DFT results

Mn₂ZrF₈·6H₂O (space group No. 15)
functional: r2SCAN+U+rVV10
volume: 9.0 Å³/atom

BiSiTe3 (space group P-31m)
functional: r2SCAN+rVV10
volume: 33.7 Å³/atom